First-principles data

(100) RuSi3Sr surface (I4mm, no. 107), film thickness 4.2 Å by HSEsol -> calculated band-gap energy 0.00 eV
ordered LaIn0.5Ga0.5 (Fm-3m, no. 225) by GGA-PBEsol -> formation energy -0.52 eV atom⁻¹
(110) CaLa2Zn surface (P4mm, no. 99), film thickness 12.9 Å by PET-MAD-S 1.6 (machine-learned potential) -> surface energy σ 0.69 J m-2
(10-10) GaZr2 surface (P6_3/mmc, no. 194), film thickness 4.2 Å by r2SCAN meta-GGA -> work function Φ 3.67 eV
BaO8S2Sr (P-3m1, no. 164) by SevenNet-l3i5+D3(BJ) (machine-learned potential) -> Hill shear modulus 18.75 GPa, isotropic Young's modulus in the Voigt–Reuss–Hill (VRH) scheme 50.03 GPa, single-crystal elastic constant C11 77.86 GPa, single-crystal elastic constant C12 40.56 GPa, single-crystal elastic constant C13 35.53 GPa, single-crystal elastic constant C33 73.64 GPa
GaIr4TiZn2 (P4/mmm, no. 123), neutral gallium vacancy (V(Ga)), 32 atoms/cell by GGA-PBEsol -> DOS within ~0.4 eV of E_F 0.392 states/eV per atom
cadmium orthostannate (Pbam), substitutional rhenium impurity at the tin site, 1 out of 4 by mTASK (remark: doubtful: differences from other cells or methods may come from unequal k-meshes, smearings or other settings) -> largest local spin magnetic moment μ_spin 2.787 Bohr magnetons
GeNi3Pd2Si3 (Amm2, no. 38) by vdW-DF2 -> volume per atom 14.6 Å^3/atom
BaCaF4O3W (Cc, no. 9) by PET-OMAD-S (machine-learned potential) -> volume per atom 14.6 Å^3/atom
(11-20) KO2Tl surface (R-3m, no. 166), film thickness 3.4 Å by LAK (remark: doubtful: it includes the strain energy of another functional's geometry) -> surface energy σ 0.58 J m-2
Ga4Al3AsSb6 (P1), neutral Ga vacancy (site 4 of 4), 42-atom cell by LAK (remark: doubtful: the moment doesn't fit the electron count, so bands are partly filled on this k-mesh) -> net spin magnetic moment per cell 1.222 Bohr magnetons, largest local spin magnetic moment μ_spin 0.123 Bohr magnetons
HfPt4ScSi2 (Amm2, no. 38) by r2SCAN meta-GGA -> a 6.911 Å, b-axis lattice constant 3.790 Å, length of lattice vector c 9.698 Å
CoSn2, (100) film, about 13 Å thick, with Sc for the outermost Sn by HSE06 hybrid DFT -> DOS within ~0.2 eV of E_F 0.446 states/eV per atom
Co4IrZr (F-43m, no. 216), rhodium atom occupying a cobalt lattice site (Rh(Co)), 1 of 16 replaced by OFR2 (remark: doubtful: it includes the strain energy of another functional's geometry) -> substitution energy E_sub 0.18 eV
Fe3Ni2Pd4 (C2/m, no. 12) by optB88-vdW -> DOS within ~0.4 eV of E_F 0.895 states/eV per atom, spin polarisation in the vicinity of the Fermi level -63.52 %, largest local spin magnetic moment μ_spin 3.161 Bohr magnetons
(001) BaInPd surface (C2/m, no. 12), film thickness 22.8 Å by vdW-DF2 (remark: doubtful: it includes the strain energy of another functional's geometry) -> surface energy σ 0.40 J m-2
HfSTe7Zr3 (P3m1, no. 156) by HSE06+D3(BJ) -> DOS within ~0.4 eV of E_F 0.194 states/eV per atom
CsMo3S3 (P63/m), (0001) surface, 8.8 Å film by WC -> ionization potential 4.23 eV
(11-20) GeHfO3 surface (R3m, no. 160), film thickness 11.5 Å by HSE06 hybrid DFT -> calculated band-gap energy 3.90 eV
BNi3 (Cmcm, no. 63) by SevenNet-l3i5 (machine-learned potential) -> formation energy -0.27 eV atom⁻¹; vs experimental value: BNi3 (orthorhombic, Pnma): formation enthalpy -88.9 kJ/mol (298 K)
Mg2PdSr (Cmcm, no. 63), neutral magnesium vacancy (V(Mg)), 32 atoms/cell by BEEF-vdW -> DOS within ~0.4 eV of E_F 0.544 states/eV per atom
(11-20) Ca2In6Mg surface (P-3m1, no. 164), film thickness 9.6 Å by rev-vdW-DF2 -> calculated band-gap energy 0.00 eV
AsMnMo, (110) slab, ca. 8 Å thick, in the ordered crystal's own setting by GGA-PBEsol -> work function Φ 4.45 eV
Pd (Fm-3m), Ta substituting for Pd, 1.85% Ta by r2SCAN meta-GGA -> a 3.910 Å, mean dopant–neighbour distance over the 12 closest atoms 2.729 Å, change in average atomic volume 0.095 %